{"compound": "Cu4SnP10", "space_group": "R3m", "method": "r2SCAN meta-GGA", "formation energy per atom [eV atom⁻¹]": -0.18}
{"compound": "realgar (As4S4)", "space_group": "P21/c", "system": "interstitial P", "method": "the study of a defect (r2SCAN+rVV10, against HSE06's band edges)", "defect formation energy at mid-gap under the most favorable growth conditions [eV]": 1.19, "interstitial formation energy at mid-gap (elemental reference) [eV]": 1.04}
{"compound": "marcasite-type NiSb₂", "method": "r2SCAN meta-GGA", "mean formation energy of a set of vacancies [eV]": 1.63}
{"compound": "1T-ZrS₂", "system": "Cr incorporated on the Zr sublattice (Cr_Zr)", "method": "the study of a defect (r2SCAN+rVV10, against HSE06's band edges)", "defect formation energy at mid-gap under the most favorable growth conditions [eV]": 0.70}
{"compound": "rhombohedral NaDySe₂", "space_group": "R3̄m, No. 166", "method": "r2SCAN+rVV10", "remark": "4f moments left out", "net spin moment [μ_B/atom]": 0.00}
{"compound": "orthorhombic Hf₃N", "space_group": "Cmmm, No. 65", "method": "r2SCAN meta-GGA", "mean atomic volume [Å3/atom]": 17.3}
{"compound": "tetragonal Hg₇Cd₂₄MoTe₃₂", "space_group": "P4̄2m, No. 111", "method": "r2SCAN+rVV10", "mass density [g/cm³]": 6.22, "formation energy ΔEcp relative to the most competing phases [meV per atom]": 46, "cohesion energy [eV atom⁻¹]": 2.31, "D(EF) [per eV per atom]": 0.00}
{"compound": "MgZrN2", "space_group": "I41/amd", "method": "DFT-LDA", "mass density [g/cm³]": 5.41, "formation energy ΔEcp relative to the most competing phases [meV per atom]": -81}
{"compound": "orthorhombic Ba₃TaAs₃O", "space_group": "Pnma, No. 62", "system": "Fe incorporated on the Ta sublattice (Fe_Ta)", "method": "the study of a defect (r2SCAN+rVV10, against HSE06's band edges)", "defect formation energy at mid-gap under the most favorable growth conditions [eV]": 1.84, "mid-gap defect formation energy minimised over sites and allowed chemical potentials [eV]": 1.84}
{"compound": "CaAg2Te2", "space_group": "Pnma", "system": "(011) surface", "method": "r2SCAN+rVV10", "IP [eV]": 4.36}
{"compound": "rhombohedral Y₄TiN₄(101̄4) surface", "space_group": "R3̄m, No. 166", "method": "r2SCAN meta-GGA", "E_vac − EF [eV]": 2.90}
{"compound": "PdAl", "space_group": "R-3", "system": "(14-50) surface", "method": "r2SCAN+rVV10", "surface energy σ [J m⁻²]": 1.91}